Simulation summary

ωB97M-V/SMD//B3LYP-D4 gives Ga–O bond cleavage in GaCl₂(H₂O)-OGa(OH)₂(H₂O) (a cluster model of Ga₂O₃) by H₃PO₄ in aqueous solution (1 M etchant, 3 more waters treated explicitly, bond from the metal to the incoming group forms first) (remark: this method missed its lab check; includes the metal's uptake of water; the metal may hold too few waters; forms with a further bridge, which can be much lower, were left out) a free energy of the pre-reaction complex with respect to the isolated reactants at 25 °C of -17.6 kJ/mol, a Gibbs free energy of the first transition state (Ga-O bond formation) relative to the separated reactants at 25 °C of -3.2 kJ/mol, a G_rel(TS2) at 25 °C (Ga–O bond rupture, isolated reactants = 0) of 4.8 kJ/mol and a G(product complex) − G(separated reactants) at 25 °C of -25.8 kJ/mol.
optB88-vdW on rev-vdW-DF2 geometries gives an ordered monolayer of the phosphonic acid C7H9O3P (R-PO(OH)2 → RPO3H* + ½ H2, R = benzyl) on unfunctionalized NiAl(110) (grafting density 4.33 molecules/nm², 2 per simulation cell) (remark: this kind of calculation missed its lab check; such changes were mostly too negative; noisy by about 0.05 eV) a coating-induced work function change of -1.65 eV.
DFT (r2SCAN) predicts that one impact of a neutral 25 eV Ar atom on bare (0001) surface of α-Al₂O₃ (incident along the normal, on a line that passes 0.74 Å from O 0.1 Å below the top and 1.36 Å from Al at the top, slab at 0 K, at the moment of the greatest force on the projectile) (remark: not checked against measurements; one trajectory, not a mean) has a potential energy relative to the slab at rest and the projectile at infinity of 11.01 eV.
DFT (r2SCAN) predicts that an O atom (bonded to 3 Ga; 2.89 Å from the defect) at an O vacancy with one H 2.6 Å away (charge -1; as H on metal; the missing O was bonded to 1 In and 2 Ga; the metals nearest to the vacant site are Ga at 1.4 Å, In at 1.9 Å, Ga at 2.1 Å, Zn at 3.1 Å and Ga at 3.4 Å) in amorphous multicomponent oxide with In, Ga and Zn cations in a mole ratio of 1:4:1 (remark: such values missed their lab check; a learned potential made the glass; metals trap two of the electrons, and in HSE06 such forms are almost never as stable as charge +1) has a C_Q(¹⁷O) of 5.63 MHz and an asymmetry η_Q of the quadrupole coupling tensor of 0.41.